Simulation summary

Crystal  Functional  Remark  Result
gas-phase conversion of Mo(NH2)F5 to Mo(NH2)2F4 via protonolysis by NH3 with release of HF  PW6B95-D3(BJ)//ωB97X-D3(BJ)  the same calculation in ωB97M-V missed its lab check on activation energies  enthalpy of activation at 298 K (singlet pathway, from separated reactants) 36.8 kJ/mol
the gas-phase ligand exchange MoHCl4 + SiH4 → MoH2Cl3 + SiH3Cl  CCSD(T)//ωB97X-D3(BJ) (ωB97X-V for some structures)  not checked against measurements; its basis overbinds saddles with such heavy atoms, so the barrier is probably too low  activation enthalpy ΔH‡ at 298 K for the doublet pathway from isolated reactants 39.3 kJ/mol